Computed values

| Formula | Space group | System | Method | Work function [eV] |
|---|---|---|---|---|
| trigonal Sn$_{2}$Ag$_{5}$Pd | No. 156 | (11$\bar{2}$0) face, 6.1 Å thick layer | DFT-r2SCAN | 4.26 |
| Ti6RuFe | I4/mmm | (100) surface, 4.2 Å film | DFT-HSE06 | 4.07 |
| trigonal PdPt$_{2}$Sr$_{6}$ | No. 162 | (11$\bar{2}$0) face, 11.0 Å thick layer | DFT-PBEsol | 2.53 |
| rhombohedral WV$_{4}$ | No. 166 | (10$\bar{1}$1) face, 10.6 Å thick layer | DFT-HSE06 | 3.75 |
| SrIrBN | P4/nmm | (100) surface, 16.9 Å film | r²SCAN+SOC | 3.57 |
| tetragonal SnRh$_{8}$ | No. 139 | (001) face, 3.8 Å thick layer | DFT-HSE06 | 5.03 |
| triclinic Ga$_{2}$Au$_{8}$Sc | No. 2 | (001) face, 14.8 Å thick layer | DFT-r2SCAN | 4.67 |
| orthorhombic IrV$_{11}$ | No. 71 | (001) face, 12.5 Å thick layer | DFT-HSE06 | 4.92 |
| orthorhombic NiYGe$_{3}$ | No. 65 | (100) face, 6.1 Å thick layer | DFT-PBEsol | 4.35 |
| Ba5Sr2 | - | (11-20) film, about 10 Å thick ({110} on the underlying cubic axes) | vdW-DF3-opt2 | 2.67 |
| trigonal Pd$_{2}$Te$_{3}$ | No. 164 | (10$\bar{1}$0) face, 7.1 Å thick layer | DFT-PBEsol | 4.74 |
| tetragonal Ag$_{4}$Pd$_{5}$Pt | No. 123 | (110) face, 3.9 Å thick layer | DFT-PBEsol | 5.05 |